First-principles data

r2SCAN shifted to the HSE06 gap gives BaInO₅Ta (space group C2/c) a threshold energy for direct absorption of 1 per micrometer of 4.71 eV, a calculated blueshift of the absorption onset from the bandgap of 0.43 eV, a threshold energy for direct absorption of 10 per micrometer of 5.30 eV, a direct absorption coefficient at 589 nm of 0.00 per μm and a theoretical maximum power conversion efficiency of a 0.5 μm thick solar cell from direct absorption of 0.0 %.
r2SCAN+rVV10 shifted to the HSE06 gap gives (NH₄)₂HPO₃·H₂O (space group P2₁/c) a threshold energy for direct absorption of 1 per micrometer of 7.71 eV, a calculated blueshift of the absorption onset from the bandgap of 0.44 eV, a threshold energy for direct absorption of 10 per micrometer of 8.13 eV, a direct absorption coefficient at 589 nm of 0.00 per μm and a theoretical maximum power conversion efficiency of a 0.5 μm thick solar cell from direct absorption of 0.0 %.
r2SCAN+rVV10 shifted to the HSE06 gap gives AgAl₂Cl₈Cs (space group P-3) a threshold energy for direct absorption of 1 per micrometer of 6.24 eV, a calculated blueshift of the absorption onset from the bandgap of 0.86 eV, a threshold energy for direct absorption of 10 per micrometer of 7.14 eV, a direct absorption coefficient at 589 nm of 0.00 per μm and a theoretical maximum power conversion efficiency of a 0.5 μm thick solar cell from direct absorption of 0.0 %.
r2SCAN+rVV10 shifted to the HSE06 gap predicts that Ba(OH)Br·4H₂O (space group P-1) has a threshold energy for direct absorption of 1 per micrometer of 5.75 eV, a calculated blueshift of the absorption onset from the bandgap of 0.08 eV, a threshold energy for direct absorption of 10 per micrometer of 6.46 eV, a direct absorption coefficient at 589 nm of 0.00 per μm and a theoretical maximum power conversion efficiency of a 0.5 μm thick solar cell from direct absorption of 0.0 %.
r2SCAN+rVV10 shifted to the HSE06 gap gives Mg(NH3)2I2 (space group C2/m) a threshold energy for direct absorption of 1 per micrometer of 4.94 eV, a calculated blueshift of the absorption onset from the bandgap of 0.17 eV, a threshold energy for direct absorption of 10 per micrometer of 5.83 eV, a direct absorption coefficient at 589 nm of 0.00 per μm and a theoretical maximum power conversion efficiency of a 0.5 μm thick solar cell from direct absorption of 0.0 %.
r2SCAN+rVV10 shifted to the HSE06 gap predicts that B₁₂Br₁₂Cs₂ (space group R-3) has a threshold energy for direct absorption of 1 per micrometer of 4.55 eV, a calculated blueshift of the absorption onset from the bandgap of 0.66 eV, a threshold energy for direct absorption of 10 per micrometer of 6.38 eV, a direct absorption coefficient at 589 nm of 0.00 per μm and a theoretical maximum power conversion efficiency of a 0.5 μm thick solar cell from direct absorption of 0.0 %.
r2SCAN+rVV10 shifted to the HSE06 gap predicts that C₁₄H₁₃CoNO₇ (space group P-1) has a threshold energy for direct absorption of 1 per micrometer of 3.28 eV, a calculated blueshift of the absorption onset from the bandgap of 0.22 eV, a threshold energy for direct absorption of 10 per micrometer of 4.90 eV, a direct absorption coefficient at 589 nm of 0.00 per μm and a theoretical maximum power conversion efficiency of a 0.5 μm thick solar cell from direct absorption of 1.7 %.
r2SCAN shifted to the HSE06 gap gives Sr₅V₃O₁₂F (strontium fluorovanadate) (space group P6₃/m) a threshold energy for direct absorption of 1 per micrometer of 5.69 eV, a calculated blueshift of the absorption onset from the bandgap of 0.02 eV, a threshold energy for direct absorption of 10 per micrometer of 5.77 eV, a direct absorption coefficient at 589 nm of 0.00 per μm and a theoretical maximum power conversion efficiency of a 0.5 μm thick solar cell from direct absorption of 0.0 %.
r2SCAN shifted to the HSE06 gap gives Y2Pd2O5 (space group P42/m) a threshold energy for direct absorption of 1 per micrometer of 3.24 eV, a calculated blueshift of the absorption onset from the bandgap of 0.25 eV, a threshold energy for direct absorption of 10 per micrometer of 3.54 eV, a direct absorption coefficient at 589 nm of 0.00 per μm and a theoretical maximum power conversion efficiency of a 0.5 μm thick solar cell from direct absorption of 2.4 %.
r2SCAN+U shifted to the HSE06 gap predicts that Zn2MnO4 (space group P4322) has a threshold energy for direct absorption of 1 per micrometer of 3.39 eV, a calculated blueshift of the absorption onset from the bandgap of 0.10 eV, a threshold energy for direct absorption of 10 per micrometer of 3.79 eV, a direct absorption coefficient at 589 nm of 0.00 per μm and a theoretical maximum power conversion efficiency of a 0.5 μm thick solar cell from direct absorption of 1.8 %.
r2SCAN+rVV10 shifted to the HSE06 gap predicts that C₆H₆O₆U (space group Pnnm) has a threshold energy for direct absorption of 1 per micrometer of 4.01 eV, a calculated blueshift of the absorption onset from the bandgap of 0.00 eV, a threshold energy for direct absorption of 10 per micrometer of 4.66 eV, a direct absorption coefficient at 589 nm of 0.00 per μm and a theoretical maximum power conversion efficiency of a 0.5 μm thick solar cell from direct absorption of 0.0 %.
r2SCAN shifted to the HSE06 gap predicts that KC₃O₅N₄H (space group P-1) has a threshold energy for direct absorption of 1 per micrometer of 3.85 eV, a calculated blueshift of the absorption onset from the bandgap of 0.00 eV, a threshold energy for direct absorption of 10 per micrometer of 3.86 eV, a direct absorption coefficient at 589 nm of 0.00 per μm and a theoretical maximum power conversion efficiency of a 0.5 μm thick solar cell from direct absorption of 0.2 %.
r2SCAN shifted to the HSE06 gap gives Li6Ac2O5(O2) (space group P-1) a threshold energy for direct absorption of 1 per micrometer of 5.26 eV, a calculated blueshift of the absorption onset from the bandgap of 0.17 eV, a threshold energy for direct absorption of 10 per micrometer of 5.91 eV, a direct absorption coefficient at 589 nm of 0.00 per μm and a theoretical maximum power conversion efficiency of a 0.5 μm thick solar cell from direct absorption of 0.0 %.
r2SCAN shifted to the HSE06 gap gives AlCuMg₁₄O₁₆ (space group Pmmm) a threshold energy for direct absorption of 1 per micrometer of 4.38 eV, a calculated blueshift of the absorption onset from the bandgap of 1.73 eV, a threshold energy for direct absorption of 10 per micrometer of 7.10 eV, a direct absorption coefficient at 589 nm of 0.00 per μm and a theoretical maximum power conversion efficiency of a 0.5 μm thick solar cell from direct absorption of 0.0 %.
r2SCAN shifted to the HSE06 gap gives CdCuNp₂O₈ (space group Cmmm) a threshold energy for direct absorption of 1 per micrometer of 3.58 eV, a calculated blueshift of the absorption onset from the bandgap of 0.61 eV, a threshold energy for direct absorption of 10 per micrometer of 3.83 eV, a direct absorption coefficient at 589 nm of 0.00 per μm and a theoretical maximum power conversion efficiency of a 0.5 μm thick solar cell from direct absorption of 1.2 %.
r2SCAN+rVV10 shifted to the HSE06 gap gives C₂H₁₁N₂O₄P (space group P2₁/c) a threshold energy for direct absorption of 1 per micrometer of 7.27 eV, a calculated blueshift of the absorption onset from the bandgap of 0.43 eV, a threshold energy for direct absorption of 10 per micrometer of 8.35 eV, a direct absorption coefficient at 589 nm of 0.00 per μm and a theoretical maximum power conversion efficiency of a 0.5 μm thick solar cell from direct absorption of 0.0 %.
r2SCAN+U shifted to the HSE06 gap predicts that F₆Ni₂Pd (space group P4₂/mnm) has a threshold energy for direct absorption of 1 per micrometer of 4.58 eV, a calculated blueshift of the absorption onset from the bandgap of 0.70 eV, a threshold energy for direct absorption of 10 per micrometer of 5.20 eV, a direct absorption coefficient at 589 nm of 0.00 per μm and a theoretical maximum power conversion efficiency of a 0.5 μm thick solar cell from direct absorption of 0.0 %.
r2SCAN+rVV10 shifted to the HSE06 gap gives C9H11MnN9O2 (space group C2/c) a threshold energy for direct absorption of 1 per micrometer of 2.96 eV, a calculated blueshift of the absorption onset from the bandgap of 0.13 eV, a threshold energy for direct absorption of 10 per micrometer of 4.10 eV, a direct absorption coefficient at 589 nm of 0.00 per μm and a theoretical maximum power conversion efficiency of a 0.5 μm thick solar cell from direct absorption of 3.5 %.
r2SCAN+U shifted to the HSE06 gap gives FeLa₂LiO₆ (space group R-3) a threshold energy for direct absorption of 1 per micrometer of 2.90 eV, a calculated blueshift of the absorption onset from the bandgap of 0.23 eV, a threshold energy for direct absorption of 10 per micrometer of 3.06 eV, a direct absorption coefficient at 589 nm of 0.00 per μm and a theoretical maximum power conversion efficiency of a 0.5 μm thick solar cell from direct absorption of 5.4 %.
r2SCAN+U shifted to the HSE06 gap predicts that Sr4CoHfO8 (space group Cmmm) has a threshold energy for direct absorption of 1 per micrometer of 3.09 eV, a calculated blueshift of the absorption onset from the bandgap of 0.18 eV, a threshold energy for direct absorption of 10 per micrometer of 3.35 eV, a direct absorption coefficient at 589 nm of 0.00 per μm and a theoretical maximum power conversion efficiency of a 0.5 μm thick solar cell from direct absorption of 3.8 %.
r2SCAN+rVV10 shifted to the HSE06 gap predicts that RbTl2HoBr6 (space group R3) (remark: 4f levels left out) has a threshold energy for direct absorption of 1 per micrometer of 4.98 eV, a calculated blueshift of the absorption onset from the bandgap of 0.17 eV, a threshold energy for direct absorption of 10 per micrometer of 4.98 eV, a direct absorption coefficient at 589 nm of 0.00 per μm and a theoretical maximum power conversion efficiency of a 0.5 μm thick solar cell from direct absorption of 0.0 %.
r2SCAN shifted to the HSE06 gap predicts that B₂Ba₂CaS₆ (space group C2/m) has a threshold energy for direct absorption of 1 per micrometer of 3.79 eV, a calculated blueshift of the absorption onset from the bandgap of 0.64 eV, a threshold energy for direct absorption of 10 per micrometer of 4.12 eV, a direct absorption coefficient at 589 nm of 0.00 per μm and a theoretical maximum power conversion efficiency of a 0.5 μm thick solar cell from direct absorption of 0.8 %.
r2SCAN+U shifted to the HSE06 gap gives FeO₆TeY (space group P-31c) a threshold energy for direct absorption of 1 per micrometer of 3.93 eV, a calculated blueshift of the absorption onset from the bandgap of 0.06 eV, a threshold energy for direct absorption of 10 per micrometer of 4.61 eV, a direct absorption coefficient at 589 nm of 0.00 per μm and a theoretical maximum power conversion efficiency of a 0.5 μm thick solar cell from direct absorption of 0.1 %.
r2SCAN+rVV10 shifted to the HSE06 gap predicts that C₁₁H₁₀O₄ (space group P-1) has a threshold energy for direct absorption of 1 per micrometer of 3.36 eV, a calculated blueshift of the absorption onset from the bandgap of 0.14 eV, a threshold energy for direct absorption of 10 per micrometer of 4.64 eV, a direct absorption coefficient at 589 nm of 0.00 per μm and a theoretical maximum power conversion efficiency of a 0.5 μm thick solar cell from direct absorption of 1.4 %.